DFT results

r2SCAN meta-GGA gives TlNbTeO6 (space group Ima2, #46) a D_calc of 6.32 g/cm3, a decomposition energy (negative if stable) of -62 meV/atom and an E_coh of 4.89 eV atom⁻¹.
r2SCAN meta-GGA gives Fe3Al2Si3 (space group P-1, #2) a D_calc of 5.31 g/cm3, a decomposition energy (negative if stable) of -14 meV/atom and an E_coh of 4.69 eV atom⁻¹.
r2SCAN meta-GGA predicts that Mg3Ag3Ga8 (space group Pm-3m) has a D_calc of 5.85 g/cm3, a decomposition energy (negative if stable) of 199 meV/atom, an E_coh of 2.51 eV atom⁻¹ and a Fermi-level density of states of 0.39 per eV per atom.
r²SCAN+rVV10 predicts that Nd(HCO2)(SO4)·H2O (space group P41, #76) has a D_calc of 3.68 g/cm3 and a decomposition energy (negative if stable) of 34 meV/atom.
r²SCAN+rVV10 predicts that Sc3HfO (space group P4/mmm, #123) has a D_calc of 5.92 g/cm3, a decomposition energy (negative if stable) of 133 meV/atom, an E_coh of 5.62 eV atom⁻¹ and a Fermi-level density of states of 0.84 per eV per atom.
r2SCAN meta-GGA gives BaCu3Ge2 (space group C2/m, #12) a D_calc of 6.88 g/cm3, a decomposition energy (negative if stable) of 53 meV/atom, an E_coh of 3.84 eV atom⁻¹ and a Fermi-level density of states of 0.38 per eV per atom.
In experiments on Ni3S4 (Fd-3m), the density is 4.77 g/cm³ (cubic, 298 K). r2SCAN meta-GGA gives polydymite (Ni3S4) a D_calc of 4.84 g/cm3, a decomposition energy (negative if stable) of -23 meV/atom, an E_coh of 4.17 eV atom⁻¹ and a Fermi-level density of states of 0.41 per eV per atom.
HSE06 hybrid DFT gives Tm2PtN2 (space group I4/mmm) a D_calc of 13.13 g/cm3 and a decomposition energy (negative if stable) of -3 meV/atom.
r²SCAN+U predicts that LiTlNiF6 (space group P42nm) has a D_calc of 5.75 g/cm3 and a decomposition energy (negative if stable) of 27 meV/atom.
r²SCAN+rVV10 gives RbIn2As2 (space group P63/mmc) a D_calc of 5.01 g/cm3, a decomposition energy (negative if stable) of 69 meV/atom, an E_coh of 2.86 eV atom⁻¹ and a Fermi-level density of states of 0.20 per eV per atom.
r2SCAN meta-GGA predicts that Zr3TaN2 (space group R-3m, #166) has a D_calc of 8.79 g/cm3, a decomposition energy (negative if stable) of 131 meV/atom, an E_coh of 6.98 eV atom⁻¹ and a Fermi-level density of states of 0.54 per eV per atom.
r2SCAN meta-GGA gives ThScSn (space group I4/mmm, #139) a D_calc of 7.83 g/cm3, a decomposition energy (negative if stable) of 1 meV/atom, an E_coh of 5.01 eV atom⁻¹ and a Fermi-level density of states of 0.76 per eV per atom.